First-principles data

Task: estimate the ωB97M-V/SMD//B3LYP-D4 result for the second transition state in the aqueous cleavage of the Si-H bond of Si(SiH3)3-H (a cluster model of silicon) by NH3 (3 further explicit waters, etchant at 1 mol/L, direct path with no adduct; at this point: H transfer).
Answer: intrinsic atomic orbital charge on the central Si 0.33 e and intrinsic atomic orbital charge on the leaving H -0.47 e